Calculations on triclinic Ag13Ga2 [P-1, No. 2] with DFT (r2SCAN) yield a H2O adsorption energy (r2SCAN) of -0.25 eV, a NH3 adsorption energy (r2SCAN) of -0.49 eV and a r2SCAN adsorption energy difference (H2O minus NH3) of 0.237 eV.

With DFT (r2SCAN), we obtain for TiW3 [Immm] a H2O adsorption energy (r2SCAN) of -0.80 eV, a NH3 adsorption energy (r2SCAN) of -1.04 eV and a r2SCAN adsorption energy difference (H2O minus NH3) of 0.242 eV.